Calculated properties

1. beta-Si3N4 (P63/m), Ge on Si's site next to Si on N's site, charge +2, spin 1/2, on the N site with 3 Si at a mean 1.74 Å, about Cs symmetry, nucleus: Si with 4 N at 1.73 to 1.74 Å, 4.81 Å from the atom with the most spin, mean of 2 alike: PBEsol on HSE06 geometries (remark: the isotropic part lacks core polarization) ²⁹Si Fermi contact term -15.8 MHz, b(²⁹Si) (A∥ = a + 2b) -1.31 MHz
2. oxygen-vacancy–hydrogen complex near the interface of SiO₂-capped polar GaN, 2.5 Å into the amorphous SiO2 from interface 1, the Ga face, (0001), of GaN against SiO2: HISS (remark: one site in one model; the passivant doesn't stay bonded at the defect; the same calculation in HSE06 missed its lab check) Et − Ev (+1/-1), GaN 3.01 eV
3. Re on Mo's site beside O on Se's site in free-standing monolayer 2H-MoSe₂: HSE06 (remark: such values missed their lab check) (+1/0) charge transition level above the VBM 1.13 eV, donor ionization energy (+1/0) 0.85 eV, CTL (+1/0) w.r.t. vacuum -4.59 eV, acceptor ionization energy (0/−1) 2.04 eV, (0/−1) charge transition level below the CBM -0.06 eV, CTL (0/-1) w.r.t. vacuum -3.68 eV
4. GaN (P63mc), Se on N's site at the threading screw (c-type) dislocation, Burgers vector [0001], line along [0001], lowest core structure found, one defect per 10.4 Å of line: dielectric-dependent r2SCAN hybrid on r2SCAN geometries (remark: the same calculation in r2SCAN missed its lab check in Si) Eb to the dislocation (q = +1, Eb > 0 attractive) 2.23 eV
5. F/a-SiO₂ at 4.1 F atoms nm⁻², C atom (bonded to 3 H and O; one of 4 alike) of intact adsorbed Hf(OMe)4, coverage 0.69 per nm²: r2SCAN ΔSCF on r2SCAN+rVV10 geometries (remark: its lab check passed, but had no case like this; one small patch, and a learned potential made the glass; the surface is metastable, as it has a lower form; at best metastable, as a reacted form is lower) C 1s binding energy (referenced to the vacuum level of the adsorbate-free surface, calibrated to one measured line) 292.36 eV
6. bare Ge(100), with buckled dimers (p(2×2)), Cl atom (in Cl2Si; bonded to Si; one of 2 alike) of the adsorbed product of the step SiCl3* → SiCl2* + Cl* (earlier: Si2Cl6 dissociates at its bond to SiCl3; SiCl3 = trichlorosilyl), coverage 0.78 per nm²: r2SCAN ΔSCF on r2SCAN+rVV10 geometries (remark: not checked against measurements; the product may have lower forms) chemical shift ΔEb of the chlorine 2p3/2 binding energy relative to chlorine bonded to silicon in Si₂Cl₆ vapour -2.51 eV, initial-state contribution to the chlorine 2p3/2 chemical shift from chlorine bonded to silicon in Si₂Cl₆ vapour -0.65 eV, electronic relaxation part of the chlorine 2p3/2 XPS shift, referenced to Cl attached to Si in Si₂Cl₆ vapour -1.86 eV
7. Er-doped antipolar orthorhombic Pbca Hf₀.₅Zr₀.₅O₂ with 6.25% Er on the cation sites and 1.56% charge-compensating O vacancies on the O sites, clamped to the polar phase's (111) plane at 0% biaxial strain, in its own lowest orientation, one quasi-random Hf15Zr15Er2O63 cell: HSE06 on r2SCAN+rVV10 geometries (remark: not checked against measurements; 4f levels left out) theoretical band gap Eg (counting any defect levels) 5.0 eV
8. hydroxylated Al₂O₃(0001) of the α phase, with 15.3 bridging OH groups per nm², reaction O-H* + Zr(MeCp)2Me(OMe) → O-Zr(MeCp)2(OMe)* + CH4 (first ligand exchange), 1.37 nm² cell: r2SCAN+rVV10 (remark: crowded by its periodic images) theoretical gap between the highest occupied and lowest unoccupied levels of the thin slab at the transition state (surface states included) 2.92 eV
9. amorphous indium gallium zinc oxide with an atomic ratio of In:Ga:Zn = 1:3:6, H atom (neighbours Zn at 1.64 Å (which has 4 O), In at 1.95 Å (5 O); nearest O at 2.60 and 2.64 Å; H at 2.12 Å) at an O vacancy holding two H (charge 0; as two H on metals; the missing O was bonded to 3 In and 1 Zn; nearest metals Zn at 2.3 Å, In at 2.3 Å, In at 2.4 Å, In at 2.5 Å and In at 3.0 Å): HSE06 on r2SCAN geometries (remark: such values missed their lab check, which had only other elements; a learned potential made the glass) ²H quadrupole coupling constant C_Q 0.055 MHz, EFG asymmetry parameter η 0.46
10. a-InGaO (In:Ga = 1:1), O atom (bonded to 1 In and 2 Ga; 2.54 Å from the defect) at an O vacancy with one H 3.3 Å away (charge -1; as H on metal; the missing O was bonded to 1 In and 2 Ga; the metals nearest to the vacant site are In at 1.5 Å, Ga at 1.7 Å, Ga at 2.7 Å, Ga at 3.5 Å and In at 3.7 Å): LAK on r2SCAN geometries (remark: such values missed their lab check; a learned potential made the glass; metals trap two of the electrons, and in HSE06 such forms are almost never as stable as charge +1) ¹⁷O quadrupolar coupling constant C_Q 5.09 MHz
11. a shorted capacitor of polar (Pca21) Hf0.5Zr0.5O2 (001) between Mo(110) electrodes, 8 cation planes thick, ordered alloy, bcc Mo strained to fit the film, abrupt single-domain model, polarization counted from cubic fluorite, with Sc in place of all the outermost cations and 1/2 O removed for each outermost cation at its top interface, at the top electrode: RPBE on r2SCAN+rVV10 geometries (remark: the same calculation in r2SCAN+rVV10 missed its lab check; includes any change in the interface's bonding) Φn(P away from electrode) − Φn(P toward electrode) 1.63 eV
12. AbBcA BaCcB to AbBcA CbAaC sliding transition in a bilayer of α-In₂Se₃-type In₂S₃ with the fourfold sides outward, under a vertical pressure of 1 GPa, sites lettered from the bottom, anions in capitals: r2SCAN+rVV10 (remark: not checked against measurements; a layer's own planes slip at some shifts, so it may keep its form only by symmetry) line energy of a shear domain wall in the Frenkel-Kontorova model 0.901 eV/nm, tensile DW energy (FK model) 1.612 eV/nm, tensile domain-wall width w from the Frenkel-Kontorova (FK) model 5.20 nm
13. gas-phase reaction [Ca(OMe)2]2 → 2 Ca(OMe)2: a collision-limit estimate on r2SCAN-D4//PBE0-D3(BJ) (remark: not checked against measurements) upper bound on log10(k∞/s⁻¹) at 200 °C -6.7, upper bound on log10(k∞/s⁻¹) at 300 °C -2.2, upper bound on log10(k∞/s⁻¹) at 400 °C 0.9
14. rutile GeO₂ (P42/mnm) doped with W on 6.25% of the Ge sites (2.2×10²¹ cm⁻³), periodic array of neutral dopants, at the undoped r2SCAN lattice, site symmetry mmm, no spin-orbit coupling: TASK on r2SCAN geometries (remark: not checked against measurements; another form is close in energy, and other methods may prefer it) tungsten character of the conduction band edge 0.8 %, conduction-band-edge spin splitting ΔEc (minority − majority) 0.053 eV
15. few-layer MoS₂ (N = 4) with AbA BaB AbA BaB stacking order, sites lettered from the bottom, anions in capitals: optB86b-vdW (remark: not checked against measurements; this method probably binds layers somewhat too strongly) binding energy per pair of adjacent layers 25.33 meV Å⁻²
16. second intermediate in the aqueous cleavage of the Si-F bond of Si(OH)3-F by water, 6 further explicit waters, in pure water, associative path; at this point: adduct: ωB97M-V/SMD//B3LYP-D4 Wiberg bond order between the central Si and the leaving F 0.43, IAO partial charge of the central Si 1.91 e, IAO-derived partial atomic charge on the F being displaced -0.64 e
17. bond scission in adsorbed SiHCl yielding SiH* + Cl* on the Si/Ti-terminated (131) plane of the C54 polymorph of TiSi₂ (Miller indices for a < b < c): optB88-vdW//rev-vdW-DF2 (remark: not checked against measurements) energy of reaction with all species adsorbed separately -0.69 eV
18. reaction Al(CH3CH(CH2)CH3)Cl* → AlCl* + CH3CH(CH2)CH3* on Al/Cu-terminated θ-CuAl2(101): r2SCAN+rVV10//rev-vdW-DF2 (remark: this method puts whole depositions too far uphill) energy of reaction with all species adsorbed separately -0.04 eV
19. clean TiN(100), N atom (in H3N2; bonded to H and N, and to Ti of the surface) of the adsorbed product of the step N2H4 → NHNH2* + H* (N2H4 dissociates at a bond to H), coverage 0.86 per nm²: r2SCAN+rVV10 (remark: the program warned about the relaxation's electronic state; the product may have lower forms) bond length d(N-H) 1.02 angstrom, interatomic distance between bonded N atoms 1.45 angstrom, bond length between adsorbate N and surface Ti 2.01 angstrom, height z (z = 0 at the top heavy atom of the adsorbate-free surface) 2.0 angstrom
20. an extra Ti atom in amorphous Ta50Si20N30, relaxed from the largest voids, mean over sites: r2SCAN (remark: this method missed its lab check; a learned potential made the glass; an estimate, as the glass settled further at some sites; other atoms move most in some hops; single hops understate the barrier to diffusion) solution energy at the transition state of the lowest-barrier hop (bulk Ti reference) 1.00 eV
21. initially clean Al(111) with 1.2 O atoms added per nm², recoil ejection of AlO from the surface, kick along the outward normal to the group AlO as a whole with ligands that it shared with its neighbours, which has 9 Al-Al and 2 O-Al bonds to the surface and whose Al lies 0.76 Å below the highest atom, 0.83 nm² cell at 0 K, one trajectory after a recoil of 11.1 eV: r2SCAN molecular dynamics magnetic moment enclosed by the atom-centred spheres of the AlO at a simulation time of 7.67 fs 0.00 μB, magnetic moment enclosed by the atom-centred spheres of the AlO at a simulation time of 15.41 fs 0.00 μB, magnetic moment enclosed by the atom-centred spheres of the AlO at a simulation time of 23.23 fs 0.00 μB, magnetic moment enclosed by the atom-centred spheres of the AlO at a simulation time of 32.59 fs 0.00 μB, magnetic moment enclosed by the atom-centred spheres of the AlO at a simulation time of 42.27 fs 0.00 μB, magnetic moment enclosed by the atom-centred spheres of the AlO at a simulation time of 53.71 fs 0.00 μB
22. TiTaN2 (I41/amd), interstitial F, most stable site, F taken from HF with release of H2: r2SCAN+rVV10 on rescaled r2SCAN geometries (remark: not checked against measurements; the real crystal is probably full of vacancies, unlike this ideal one) heat of solution without zero-point correction 3.96 eV, energy of solution corrected for zero-point vibrations using r2SCAN frequencies 3.92 eV
23. a-InZnO (In:Zn = 1:1), Zn atom (bonded to 4 O at 1.88 to 2.11 Å), defect-free, quenched sample 7: HSE06 on r2SCAN geometries (remark: such values missed their lab check; a learned potential made the glass) ⁶⁷Zn quadrupole coupling C_Q (eQV_zz/h) -27.8 MHz
24. gaseous C2H5Br, name: bromoethane: binary-encounter-Bethe (BEB) theory on G0W0 levels//ωB97X-D3(BJ) (remark: not checked against measurements) E(σ_max) for electron-impact ionization 67 eV
25. outward diffusion of N at the Al/Ru-terminated RuAl(110) surface, the most weakly bound atom of an adsorbed layer of 5.3 N atoms/nm² (4 per cell), with the others left on the surface, from its most stable site 2.15 to 4.3 Å deep to that up to 2.15 Å deep: r2SCAN+rVV10 + harmonic transition-state theory on rescaled rev-vdW-DF2 geometries and vibrations (remark: not checked against measurements; the slab may have a lower magnetic state) log₁₀(k/s⁻¹) at 200 °C -10.0, log₁₀(k/s⁻¹) at 300 °C -5.9, log₁₀(k/s⁻¹) at 400 °C -3.1
26. AlF3, recoiling F atom, α-AlF3 structure, bonded to 2 Al, 176-atom cell at 0 K, kicked about 3° off [10-10], 49° from pointing at a bonded neighbour, on a line that passes 0.3 Å from the F atom 5.0 Å ahead, one trajectory after a recoil of 29.7 eV: r2SCAN molecular dynamics E_pot(t = 30.27 fs) − E_pot(perfect crystal) 14.28 eV, E_pot(t = 45.41 fs) − E_pot(perfect crystal) 20.10 eV, E_pot(t = 70.15 fs) − E_pot(perfect crystal) 21.70 eV, E_pot(t = 101.1 fs) − E_pot(perfect crystal) 18.14 eV, E_pot(t = 151.48 fs) − E_pot(perfect crystal) 17.30 eV, E_pot(t = 226.79 fs) − E_pot(perfect crystal) 13.69 eV
27. reaction SiH₂I₂(g) + SiHCl₃(g) → SiH₂ISiCl₃(g) + HI(g): ωB97M-V//ωB97X-D3(BJ) Eckart tunneling correction factor for the highest transition state at 100 °C 1.5, Eckart tunneling correction factor for the highest transition state at 200 °C 1.3, Eckart tunneling correction factor for the highest transition state at 300 °C 1.2, Eckart tunneling correction factor for the highest transition state at 400 °C 1.1
28. wurtzite AlN, Zn_Al-Y_Al complex, charge -1: r2SCAN (remark: such values missed their lab check) initial-state ΔBE(N 1s) vs. defect-free crystal (single atom at r = 1.4 Å from defect center) -1.15 eV, initial-state ΔBE(N 1s) vs. defect-free crystal (single atom at r = 2.3 Å from defect center) -1.03 eV, N 1s binding-energy shift from the defect-free crystal in the initial-state approximation (average of 2 atoms 2.5 Å from the defect center) -0.81 eV, N 1s binding-energy shift from the defect-free crystal in the initial-state approximation (average of 2 atoms 3.3 Å from the defect center) -0.87 eV, initial-state ΔBE(N 1s) vs. defect-free crystal (single atom at r = 3.4 Å from defect center) -0.86 eV, initial-state ΔBE(N 1s) vs. defect-free crystal (single atom at r = 4.4 Å from defect center) 0.07 eV
29. adsorbate-free Ni (111) facet, Co atom (in C6H5CoO; bonded to 6 C, and to 2 Ni of the surface) of the adsorbed product of the step CoCp(CO)2 → Co(C5H5)(CO)* + CO*, coverage 1.20 per nm²: PBEsol ΔSCF on r2SCAN+rVV10 geometries (remark: its lab check passed, but had no case like this; its calibration, in a metal, may not carry over; the product may have lower forms; about the mean of a spin-split line; less sure for a transition metal in a compound) binding energy of the Co 2p3/2 photoemission line (zero at the Fermi level, calibrated using one measured line) 778.62 eV
30. N on O's site near the interface of monoclinic HfO2(001) on amorphous SiO2, 0.5 Å into the monoclinic HfO2 from interface 2, at a site bonded to 2 Hf + 1 Si, Fermi level at the VBM of monoclinic HfO2, against N2 molecules and O2 molecules: r2SCAN (remark: one site in one model; not checked against measurements) E_f (q = +2) 4.58 eV, E_f (q = +1) 4.88 eV, E_f (q = 0) 4.98 eV, E_f (q = -1) 6.44 eV
31. amorphous In-Ga oxide (In:Ga = 2:1), metal atom (of those within 4 Å) whose 1s level changes most at interstitial H (charge +1): HSE06 ΔSCF on r2SCAN geometries (remark: not checked against measurements; a learned potential made the glass; without the cell's charged background, about 0.2 eV higher per unit of positive charge; some sites include a lasting rearrangement of the glass) average Ga 2p chemical shift at 14 gallium sites from the mean gallium binding energy in the defect-free film 0.15 eV, lowest Ga 2p binding energy shift among 14 Ga sites with respect to the Ga average in the defect-free film -0.32 eV, highest Ga 2p core-level shift among 14 Ga sites, relative to the mean Ga 2p binding energy of the defect-free film 0.38 eV, site-averaged Ga 2p CLS in 4-fold oxygen coordination (7 sites, site BE minus mean Ga BE in the defect-free film) 0.12 eV, site-averaged Ga 2p CLS in 5-fold oxygen coordination (4 sites, site BE minus mean Ga BE in the defect-free film) 0.18 eV, site-averaged Ga 2p CLS in 6-fold oxygen coordination (3 sites, site BE minus mean Ga BE in the defect-free film) 0.21 eV
32. Si–O bond cleavage in Si(OH)₃-OSi(OH)₃ (a cluster model of SiO₂) by HF in aqueous solution, 2 further explicit waters, etchant at 1 mol/L, associative path: ωB97M-V/SMD//B3LYP-D4 (remark: this method missed its lab check) electronic energy of the pre-reaction complex with respect to the separated reactants -52.0 kJ mol⁻¹, E_elec rel. to isolated reactants (TS1, Si-F formation/H transfer) -10.6 kJ mol⁻¹, electronic energy of intermediate 1 (adduct) referenced to the infinitely separated reactants -26.5 kJ mol⁻¹, ΔE_elec of the H-transfer transition state TS2 vs. separated reactants -26.3 kJ mol⁻¹, ΔEel(separated reactants → adduct IM2) -33.6 kJ mol⁻¹, electronic energy ΔE of the third TS (rupture of the Si–O bond) measured from the isolated reactants -31.5 kJ mol⁻¹